InSbSe2 (R-3m), evaluated at temperature T = 300 K by r2SCAN+rVV10 => cubic forces at classical thermal displacements percent of harmonic 27, four phonon percent of heat carrying phonons scattering 19, tunnelling percent of conductivity 20
ZnCd3O4 (P-43m) by DFT-r2SCAN => energy of formation -1.27 eV per atom
HgSrO2 (R-3m), evaluated at temperature T = 600 K by DFT-r2SCAN => frequency below which heat is carried in 100 nm grains (50%) 49 cm-1, frequency below which heat is carried in 100 nm grains (90%) 140 cm-1
Mg3Te2Se (Cc), evaluated at temperature T = 300 K by r2SCAN+rVV10 => lattice thermal conductivity (a) 9.1 W/(m K), lattice thermal conductivity (b) 7.9 W/(m K), lattice thermal conductivity (c) 9.0 W/(m K)
Ti2Zr3Pb5O15 (Cmm2) by DFT-r2SCAN => volume 13.9 Å³ per atom
PdCs3H5 (P4/mbm), electrons by HSE06 + SOC => Seebeck coefficient at 900 K (doping 1e+18 per cm³) -703 μV/K, Seebeck coefficient at 900 K (doping 1e+19 per cm³) -505 μV/K, Seebeck coefficient at 900 K (doping 1e+20 per cm³) -309 μV/K, Seebeck coefficient at 900 K (doping 1e+21 per cm³) -133 μV/K
TaInSr2O6 (C2/m), holes by r2SCAN + SOC => Seebeck coefficient at 900 K (doping 1e+18 per cm³) 883 μV/K, Seebeck coefficient at 900 K (doping 1e+19 per cm³) 685 μV/K, Seebeck coefficient at 900 K (doping 1e+20 per cm³) 486 μV/K, Seebeck coefficient at 900 K (doping 1e+21 per cm³) 290 μV/K
α-GaLiO2 by DFT-r2SCAN => mean phonon frequency (Li) 336 cm-1, mean phonon frequency (Ga) 243 cm-1, mean phonon frequency (O) 452 cm-1